Computed values

PBEsol predicts that Rb2NbF4 (I4/mmm) has an electronic density of states near the Fermi level (within about 0.2 eV) of 0.748 states/eV per atom.